Simulation summary

α-quartz SiO2(0001) with 9.7 geminal silanols per nm², then modified (added HCl: 4.2 per nm²), recoil ejection of Cl from the surface, kick along the outward normal to the Cl atom, which has no covalent bonds to the surface and lies 1.03 Å below the highest atom, 1.44 nm² cell at 0 K by r2SCAN molecular dynamics (remark: not checked against measurements) => estimated outward kinetic energy Ek retained by HCl after ejection by a recoil of 3.45 eV 1.02 eV, estimated outward kinetic energy Ek retained by HCl after ejection by a recoil of 4.901 eV 1.76 eV, estimated outward kinetic energy Ek retained by ClH(OH2) after ejection by a recoil of 8.168 eV 3.65 eV
rutile stannic oxide, vanadium atom occupying a Sn lattice site, overall spin moment 1 μB when the defect charge is +2, 0 μB when it is +1 by HSE06 => charge-state transition level (2+/1+) referenced to the VBM 0.17 eV, charge-state transition level (2+/1+) under the CBM 2.69 eV
SiO2 on diamond(111), mean line of the regular Si atoms inside the amorphous SiO2 in a stack by PBEsol ΔSCF on HSE06 geometries (remark: one small model of the interface) => core-level Si 2p binding energy (from the valence band maximum of diamond, calibrated to one measured line) 103.57 eV
clean Ir(111), band of the skeletal bend at N bonded to two C and two Ir (mixed with the skeletal bend at Ir bonded to 9 Ir and N; the 3rd highest in wavenumber of 3 such; one mode per cell) at the reacting site before the step SiMe3* → SiMe2* + Me* (earlier: SiMe3(NMe2) dissociates at its bond to NMe2), 1.0 nm² surface cell by PBEsol (remark: such values missed their lab check in r2SCAN+rVV10) => harmonic vibrational frequency 332 cm-1
OH⁻ attack on a GeH2(SiH3)-SiH3 cluster representing SiGe with Ge–Si bond rupture in aqueous medium, 4 additional explicit water molecules, 1 M etchant, direct pathway without adduct formation by ωB97M-V/C-PCM//B3LYP-D4 (remark: this method missed its lab check; no saddle was found, so a constrained structure stands in for it) => ΔG(separated reactants → TS1) at 25 °C for Ge–Si cleavage with Ge–O formation and H transfer 117.7 kJ/mol
nickel monoaluminide (No. 221), (110)[001] shear with a fixed superimposed hydrostatic pressure of 4 GPa, other stresses relaxed to their hydrostatic values, stress and strain in excess of the hydrostatic preload by r²SCAN => length of the most stretched Ni–Al bond at 0% shear strain 2.460 Å, length of the most stretched Ni–Al bond at 1.4% shear strain 2.476 Å, length of the most stretched Ni–Al bond at 3.5% shear strain 2.503 Å, length of the most stretched Ni–Al bond at 7% shear strain 2.552 Å, length of the most stretched Ni–Al bond at 10.5% shear strain 2.605 Å, length of the most stretched Ni–Al bond at 14% shear strain 2.662 Å
reaction Ru(Me-amd)2(CO)2* → Ru(Me-amd)2(CO)* + CO* on Ru(0001) precovered with 5.0 H per nm², 1.59 nm² cell, Me-amd: N,N'-dimethylacetamidinate by RPBE//rev-vdW-DF2 (remark: the search may have missed a lower arrangement of the layer; the clean surface was searched harder than the layer) => transition-state destabilisation relative to the clean surface, both energies referenced to the gas (positive = less stable) 0.18 eV
monoclinic hafnia, H–Zr defect pair (H_i–Zr_Hf), charge 0, spin 1/2, about C1 symmetry, nucleus: Hf with 7 O at 2.05 to 2.25 Å, 3.53 Å from the atom with the most spin by HSE06 (remark: hardly checked against measurements for such a metal; this charge is never the stable one; the isotropic part lacks core polarization) => hafnium-177 hyperfine interaction tensor eigenvalue closest to zero 10.9 MHz, ¹⁷⁷Hf principal hyperfine coupling constant (middle by magnitude) 11.8 MHz, ¹⁷⁷Hf A-tensor eigenvalue of largest magnitude 12.1 MHz